Compound, System, Method, Remark, Gibbs free energy of reaction at 100 °C and 1 bar [kJ mol⁻¹], Gibbs free energy of reaction at 200 °C and 1 bar [kJ mol⁻¹], Gibbs free energy of reaction at 300 °C and 1 bar [kJ mol⁻¹], Gibbs free energy of reaction at 400 °C and 1 bar [kJ mol⁻¹]
the gas-phase oxidative addition Ir(Me-amd)(CO)2 + HCl → IrH(Me-amd)Cl(CO)2, "Me-amd: N,N'-dimethylacetamidinate", ωB97M-V//ωB97X-D3(BJ), this method missed its lab check on transition metals' reaction enthalpies; the path may end in a higher isomer of the product, -19.7, -3.8, 12.0, 27.6